DFT results

At the DFT (r2SCAN) level, PtRh<sub>5</sub>Te<sub>8</sub> (platinum rhodium telluride) (space group #216) shows a shortest Rh–Te distance of 2.54 Å and a shortest Pt–Te distance of 2.58 Å.

At the r²SCAN+rVV10 level, C18H34CoN4O14 (space group P-1) shows a shortest H–O distance of 0.98 Å, a shortest N–H distance of 1.02 Å, a shortest H–C distance of 1.08 Å, a shortest C–O distance of 1.26 Å, a shortest N–C distance of 1.33 Å and a C–C nearest-neighbor distance of 1.36 Å.